[GGA-PBE] Ba2Te3 (space group I41md): energy of formation = -1.4 eV/atom
[r²SCAN] Na3Li3As2 (space group P3m1, No. 156) (remark: doubtful: it includes the strain energy of another functional's geometry): energy of formation = -0.6 eV/atom
[PET-MAD-S 1.6+D3(BJ) (machine-learned potential)] In2SeS (space group Pm, No. 6), Pm order with 61% unlike pairs: energy of formation = -0.7 eV/atom
[SCAN] Zr4CAs4 (space group I4/mmm, No. 139) (remark: doubtful: it includes the strain energy of another functional's geometry): energy of formation = -0.5 eV/atom
[GGA-PBEsol] BaCoAgIn2 (space group I4mm): energy of formation = -0.1 eV/atom
[MACE-MPA-0 (machine-learned potential)] MgIn2SiO6 (space group I4/m): energy of formation = -2.1 eV/atom
[PET-OMat-S (machine-learned potential)] KHg4As3 (space group P4/mmm, No. 123) (remark: doubtful: it relaxed to a cell whose proportions differ from the given one's by over 8%): energy of formation = 0.0 eV/atom
[PET-MAD-S 1.6 (machine-learned potential)] Ag2SnSi (space group Pmn21, No. 31): energy of formation = 0.3 eV/atom
[GGA-PBE] RbKNb2O6 (space group Amm2, No. 38): energy of formation = -2.6 eV/atom
[MACE-MPA-0 (machine-learned potential)] Si5C4Ge (space group R3m, No. 160) (remark: doubtful: it includes the strain energy of another functional's geometry): energy of formation = -0.1 eV/atom
[GGA-PBE] YNi2P2C (space group I4/mmm, No. 139): energy of formation = -0.6 eV/atom
[r²SCAN] neodymium copper oxide (space group Fmmm, No. 69) (remark: doubtful: it includes the strain energy of another functional's geometry): energy of formation = -2.7 eV/atom
[GGA-PBEsol] Cs2CaV4O12 (space group P4/mmm, No. 123): energy of formation = -2.5 eV/atom
[PET-OMat-S (machine-learned potential)] LiCd (space group Pm-3m, No. 221): energy of formation = -0.3 eV/atom
[GGA-PBE] barringerite (diiron phosphide) (remark: doubtful: it includes the strain energy of another functional's geometry): energy of formation = -0.4 eV/atom; vs measured: formation enthalpy = -39 kcal/mol (298 K)
[SevenNet-0 (machine-learned potential)] SbB2N3 (space group P-6m2, No. 187) (remark: doubtful: it includes the strain energy of another functional's geometry): energy of formation = 0.0 eV/atom